Computed values

Crystal, Space group, Functional, Work function [eV]
ScZr4N4(101) slab, C2/m, r²SCAN, 2.93